{"compound": "hydroxylated (-111) facet of m-HfO2 bearing 2.3 terminal and 2.3 bridging OH groups plus 2.3 adsorbed H2O per nm²", "system": "surface Hf atom (bonded to 6 O, and to F of the adsorbate; 2.7 Å below the adsorbate-free surface's top heavy atom; one of 2 alike) beside reacted hexafluorobutadiene (split into F (on Hf) and C4F5 (on O)), 0.76 nm⁻² coverage", "method": "r2SCAN on r2SCAN+rVV10 geometries", "remark": "other products may be lower", "ground-state partial charge on Hf from Bader analysis [e]": 2.65, "net Bader charge of the core-ionized hafnium atom, core-hole charge included [e]": 2.81, "range of initial-state Hf 4f7/2 core-level shifts among like atoms (max − min) [eV]": 0.17}